When a Zr atom (bonded to 4 N, and to 2 O of the surface) of intact adsorbed Zr(NMe2)4 on clean ($\bar{1}$11) face of ZrO$_{2}$ in the monoclinic phase (at a coverage of 0.75/nm²) is calculated with PBEsol ΔSCF on r2SCAN+rVV10 geometries (remark: not checked against measurements; at best metastable, as a reacted form is lower; less sure for a transition metal in a compound), the Zr 3d5/2 binding energy shift referenced to Zr bonded to 4 N in gas-phase tetrakis(dimethylamido)zirconium is 0.42 eV.